First-principles data

crystal; space group; system; method; remark; result
monoclinic USeO5; P2_1/m, monoclinic; two-dimensional (2D) nanosheet, 1 ML; rVV10; -; ionization potential (IP) 7.4 eV
Co4Pt5Cu; P4/mmm; -; PET-OMat-S (machine-learned potential); -; cell volume per atom 14 Å³/atom
monoclinic Sc6P2As3Sb; C2/m, monoclinic; -; HISS+SOC; -; theoretical energy gap 0.0 eV
tetragonal tribarium silicate; I4/mcm, tetragonal; B on the Si site, 1 out of 8; r²SCAN+D3(BJ)-ATM; -; "M_tot per cell 1 Bohr magnetons; highest spin moment of any atom 0.078 Bohr magnetons"
orthorhombic V3Pd5; Cmmm, orthorhombic; neutral vacancy on the vanadium sublattice (next to 8 Pd and 4 V), periodic cell with 32 atoms; PBEsol+DMFT; doubtful: the result may owe much to the strain of another method's geometry; "largest long-lived d-shell local moment in the paramagnetic state 1.545 Bohr magnetons; largest instantaneous d-electron local moment 2.416 Bohr magnetons"
tetragonal ordered Ga0.25Al0.75N; P-4m2, tetragonal; Zn on the Al site (site 2 of 2), 1 out of 24; PBEsol; -; substitution energy 4.5 eV
monoclinic ScAlNb2O8; Cm, monoclinic; neutral vacancy on the Nb sublattice (5-fold site), 36-site supercell, all Δμ = 0 relative to the elemental phases; r2SCAN; -; E_form 17.8 eV
hexagonal ordered W0.2Mo0.8N; P-6m2, hexagonal; neutral vacancy on the N sublattice (site 2 of 3), periodic cell with 40 atoms; r2SCAN; -; density of states within about 0.4 eV of the Fermi energy 0.499 states/eV per atom